Calculated properties

compound  symmetry  case  theory  remark  result
cubic Sc2O3  Ia-3  Mg on Sc's site, on the Sc site with 6 O neighbours at a mean 2.12 Å, net spin 1 μB at charge 0 and 0 μB at charge -1, in a metastable form at charge -1  HISS  the same atoms are lower as another defect  offset ΔQ of the potential energy curve minima for charge states 0 and -1 2.29 amu^½ Å; ΔR_max between charge states 0 and -1 0.23 angstrom
InGaZnO4  P2/m  Sn on In's site next to a vacancy of Zn, with its cations ordered, on the In site with 6 O neighbours at a mean 2.19 Å, net spin 1 μB at charge 0 and 0 μB at charge -1  HISS  one charge is never the lowest (negative U)  offset ΔQ of the potential energy curve minima for charge states 0 and -1 4.23 amu^½ Å; ΔR_max between charge states 0 and -1 0.29 angstrom
monoclinic hafnium oxide  P2₁/c, monoclinic  hydrogen–titanium defect pair (Hᵢ–Ti_Hf), spin magnetic moments of 0 and 1 μB in charge states -1 and -2, respectively, metastable in charge state -2  HISS  one charge is never the lowest (negative U); the pair isn't bound at some charges  offset ΔQ of the potential energy curve minima for charge states -1 and -2 4.44 amu^½ Å; ΔR_max between charge states -1 and -2 1.18 angstrom
alpha-Al2O3  R-3c  C on O's site, net spin 0 μB at charge +4 and 1 μB at charge +3  DFT-r2SCAN  it has rearranged away from the named sites; the same atoms are lower as another defect; an unsure charge correction  offset ΔQ of the potential energy curve minima for charge states +4 and +3 1.81 amu^½ Å; ΔR_max between charge states +4 and +3 0.25 angstrom
AlN (aluminum nitride)  -  oxygen at an interstitial site (Oᵢ), spin magnetic moments of 1 and 0 μB in charge states -1 and -2, respectively, metastable in charge state -1  DFT-HSE06  one charge is never the lowest (negative U)  offset ΔQ of the potential energy curve minima for charge states -1 and -2 2.40 amu^½ Å; ΔR_max between charge states -1 and -2 0.34 angstrom
cubic boron arsenide  -  hydrogen at an interstitial site (Hᵢ), spin magnetic moments of 1 and 0 μB in charge states 0 and -1, respectively, metastable in charge state -1  DFT-r2SCAN  -  offset ΔQ of the potential energy curve minima for charge states 0 and -1 1.49 amu^½ Å; ΔR_max between charge states 0 and -1 0.16 angstrom
ZnO (zinc oxide)  -  vacancy–copper defect pair (Vac_Zn–Cu_Zn), spin-polarized, total moment 3 μB at charge state 0 and 2 μB at charge state -1  DFT-HSE06  -  offset ΔQ of the potential energy curve minima for charge states 0 and -1 2.58 amu^½ Å; ΔR_max between charge states 0 and -1 0.16 angstrom
tetragonal germanium dioxide  -  yttrium substitutional on germanium (Y_Ge), spin-polarized, total moment 1 μB at charge state 0 and 0 μB at charge state -1  HISS  -  offset ΔQ of the potential energy curve minima for charge states 0 and -1 3.20 amu^½ Å; ΔR_max between charge states 0 and -1 0.24 angstrom
interstitial O near the interface of SiO₂ on Si₀.₅Ge₀.₅(001) strained to Si  -  depth 0.1 Å in Si₀.₅Ge₀.₅ (interface 1), 2-fold Si coordination for q = 0, 2-fold for q = -2  DFT-HSE06  one site in one model; one charge is only metastable; its rebonding leaves an atom further out short of a bond; this method missed its lab check; includes rebonding  total mass-weighted displacement, 0/-1 15.8 amu^½ Å
rhombohedral perovskite lanthanum aluminate  -  antimony substitutional on aluminum (Sb_Al), spin-polarized, total moment 0 μB at charge state +2 and 1 μB at charge state +1  DD-r²SCAN  one charge is never the lowest (negative U)  offset ΔQ of the potential energy curve minima for charge states +2 and +1 1.63 amu^½ Å; ΔR_max between charge states +2 and +1 0.12 angstrom
monoclinic gallium oxide  -  palladium substitutional on gallium (Pd_Ga), Ga site in a shell of 6 O, mean radius 2.00 Å, charge states +1 and 0 with net moments of 0 μB and 1 μB respectively  DFT-r2SCAN  -  offset ΔQ of the potential energy curve minima for charge states +1 and 0 1.85 amu^½ Å; ΔR_max between charge states +1 and 0 0.22 angstrom
rutile tin dioxide  P4₂/mnm, tetragonal  carbon substitutional on oxygen (C_O), spin-polarized, total moment 1 μB at charge state +3 and 0 μB at charge state +2  DFT-r2SCAN  it has rearranged away from the named sites; the same atoms are lower as another defect  offset ΔQ of the potential energy curve minima for charge states +3 and +2 10.18 amu^½ Å; ΔR_max between charge states +3 and +2 0.73 angstrom
4H-SiC  P63mc  Al on C's site, on the hexagonal site of C, net spin 1 μB at charge 0 and 0 μB at charge -1, in a metastable form at charge -1  DD-r²SCAN  the same atoms are lower as another defect  offset ΔQ of the potential energy curve minima for charge states 0 and -1 0.79 amu^½ Å; ΔR_max between charge states 0 and -1 0.07 angstrom
GaP (gallium phosphide)  -  niobium substitutional on gallium (Nb_Ga), spin-polarized, total moment 2 μB at charge state 0 and 1 μB at charge state -1  DD-r²SCAN  the spin is unsure  offset ΔQ of the potential energy curve minima for charge states 0 and -1 0.96 amu^½ Å; ΔR_max between charge states 0 and -1 0.05 angstrom
C (carbon)  Fd3̄m, cubic  hydrogen–carbon defect pair (Hᵢ–Cᵢ), spin-polarized, total moment 1 μB at charge state 0 and 0 μB at charge state -1  HISS  -  offset ΔQ of the potential energy curve minima for charge states 0 and -1 0.24 amu^½ Å; ΔR_max between charge states 0 and -1 0.02 angstrom
bixbyite yttrium oxide  -  oxygen interstitial (Oᵢ), spin magnetic moments of 0 and 1 μB in charge states 0 and -1, respectively, metastable in charge state 0  DFT-HSE06  one charge is never the lowest (negative U)  offset ΔQ of the potential energy curve minima for charge states 0 and -1 5.58 amu^½ Å; ΔR_max between charge states 0 and -1 1.08 angstrom
Ge (germanium)  -  indium–indium defect pair (In_Ge–In_Ge), spin-polarized, total moment 0 μB at charge state 0 and 1 μB at charge state -1  DFT-HSE06  the pair isn't bound at some charges  offset ΔQ of the potential energy curve minima for charge states 0 and -1 2.32 amu^½ Å; ΔR_max between charge states 0 and -1 0.11 angstrom
Si (silicon)  -  sulfur–sulfur defect pair (S_Si–S_Si), spin-polarized, total moment 1 μB at charge state +1 and 0 μB at charge state 0  HISS  depends on the cell's size  offset ΔQ of the potential energy curve minima for charge states +1 and 0 0.37 amu^½ Å; ΔR_max between charge states +1 and 0 0.02 angstrom
α-quartz silica  P3₂21, trigonal  copper–carbon defect pair (Cuᵢ–C_O), spin-polarized, total moment 2 μB at charge state +1 and 1 μB at charge state 0  HISS  the spin is unsure  offset ΔQ of the potential energy curve minima for charge states +1 and 0 8.61 amu^½ Å; ΔR_max between charge states +1 and 0 1.00 angstrom
tetragonal strontium titanate  -  zinc substitutional on titanium (Zn_Ti), spin-polarized, total moment 0 μB at charge state 0 and 1 μB at charge state -1  DFT-HSE06  one charge is never the lowest (negative U); depends on the cell's size; may include a distortion of the host itself  offset ΔQ of the potential energy curve minima for charge states 0 and -1 5.48 amu^½ Å; ΔR_max between charge states 0 and -1 0.90 angstrom
Ga on Al's site near the interface of Al2O3 on GaN(0001)  -  4.9 Å into the amorphous Al2O3 from interface 2, the N face, (000-1), of GaN against Al2O3, at a site bonded to 5 O  DFT-HSE06  one site in one model; one charge is only metastable; includes a wider rearrangement of the stack; not converged with the cell's size; this method missed its lab check; includes rebonding  total mass-weighted displacement, 0/-2 20.7 amu^½ Å
near-interfacial V_O in an amorphous ZrO₂/SiO₂ bilayer, both layers amorphous  -  site in the amorphous SiO₂ film, 4.1 Å off interface 2, CN = 2 (Si)  DFT-HSE06  one site in one model; not converged with the cell's size; this method missed its lab check; includes rebonding  total mass-weighted displacement, +2/0 15.4 amu^½ Å
zinc-blende GaAs  F-43m  Zn on Ga's site next to a vacancy of As, net spin 0 μB at charge +2 and 1 μB at charge +1  DFT-HSE06  one charge is never the lowest (negative U)  offset ΔQ of the potential energy curve minima for charge states +2 and +1 5.75 amu^½ Å; ΔR_max between charge states +2 and +1 0.59 angstrom
GaN (gallium nitride)  -  vacancy–zinc defect pair (Vac_Ga–Zn_Ga), spin-polarized, total moment 3 μB at charge state -1 and 2 μB at charge state -2  HISS  the spin is unsure; the pair isn't bound at some charges  offset ΔQ of the potential energy curve minima for charge states -1 and -2 1.83 amu^½ Å; ΔR_max between charge states -1 and -2 0.12 angstrom